SbNiF6 (space group R-3, #148), at 3 GPa
functional: PBEsol
density of states N(E) averaged over approximately EF ± 0.2 eV: 0.316 states/eV per atom
spin polarisation in the vicinity of the Fermi level: -70.94 %
largest atomic spin magnetic moment: 1.456 μ_B

Al5Cu2NiPt2 (space group Cm, #8)
functional: HSE06
remark: doubtful: it includes the strain energy of another functional's geometry
heat of formation: -0.7 eV atom⁻¹

Ni2CeP2 (space group I4/mmm, #139), -0.8% biaxial strain in the (100) plane
functional: r2SCAN
strain energy per atom: 1.761 meV/atom
direction-averaged in-plane stress σip (positive for tension): -2.412 GPa

Cd3SeTe2 (space group I4/mmm, #139)
functional: r2SCAN
average volume per atom: 27 A^3/atom